DFT results

Rh4CuAl3 (space group Pmmm, #47), Co on the Rh site (next to 8 Al and 6 Rh), 1 in 16; HSE06 hybrid DFT; substitution energy E_sub: 2.01 eV
Pt4S4Se3Te (space group Pm, #6), Cl on the S site (site 3 of 4), 1 in 8; DFT-LDA (remark: doubtful: it includes the strain energy of another functional's geometry); substitution energy E_sub: 0.35 eV
K2HfTaO6 (space group Fm-3m), Rb substituting for K, 1 in 8; HSE06 hybrid DFT; substitution energy E_sub: 0.42 eV
spinel ZnGa2O4 (space group Fd-3m), P substituting for O, 1 in 16; DFT (PBEsol); substitution energy E_sub: 6.28 eV